First-principles data

Formula  Case  Theory  Bond length C-F [Å]  Shortest bond length C-C [Å]  Longest bond length C-C [Å]  Height above the adsorbate-free surface's top heavy atom [Å]
clean (110) surface of GaAs  C atom (bonded to F and 2 C; one of 2 alike) of intact adsorbed hexafluorobutadiene, coverage = 0.74/nm2  r2SCAN+rVV10  1.34  1.34  1.49  2.4